Calculated properties

tetragonal ordered Hf<sub>0.75</sub>Zr<sub>0.25</sub>O<sub>2</sub> (P-4m2, tetragonal) (-0.75% equibiaxial strain in (100)) was studied in HSE06, where its calculated min. direct gap equals 6.024 eV. AuLiCuPSe4 (I-4) (+1.5% uniaxial strain along [001]) was studied in HSE06, where its calculated min. direct gap equals 1.508 eV, its strain energy equals 0.490 meV/atom and its axial stress under uniaxial loading (tensile positive) equals 0.478 GPa. Within HSE06, SrCa2NAs (P4/mmm) (on the lattice of SrCa2NSb) is found to have a calculated min. direct gap of 1.016 eV. NiO2F2 (P-1) (-1.2% uniaxial strain along [010]) was studied in HISS, where its calculated min. direct gap equals 2.705 eV.